Calculated properties

* B4C in Cm, gap: HSE06, wavelength: 589, thickness: 500: DFT-r2SCAN computed Kane energy at the minimum direct band gap 0.02 eV